HISS run on CdPb4SSe4 (I-4m2), on the lattice of CdHg4SSe4 finished: calculated minimum direct band gap = 0.187 eV
SCAN0 run on AuBa2As (R3m) finished: calculated minimum direct band gap = 1.871 eV
ωB97X run on NaSnGaF6 (P3), on the lattice of InSnGaF6 finished: calculated minimum direct band gap = 10.40 eV
B3LYP+SOC run on ZnSr2O2Br2 (C2/m), biaxially strained by +1% in the (100) plane, cell otherwise fixed finished: calculated minimum direct band gap = 5.384 eV
HISS run on Zr2HfS2Se2Te2 (Cm), biaxially strained by +2.4% in the (001) plane, cell otherwise fixed (remark: doubtful) finished: calculated minimum direct band gap = 0.416 eV
DD-r2SCANH run on Ca5SrP3At3 (Cm), P = 3 GPa finished: calculated minimum direct band gap = 3.067 eV
DFT-HSE06 run on cubic ZnS, (110) in-plane biaxial strain of +0.8% finished: calculated minimum direct band gap = 3.219 eV, total energy per atom referenced to zero strain = 0.872 meV per atom, average in-plane stress (tensile positive) = 1.128 GPa [observed: unstrained ZnS (cubic, F-43m): band gap = 3.8 eV (single crystal)]
r2SCANh run on B3N2P (Imm2) finished: calculated minimum direct band gap = 1.439 eV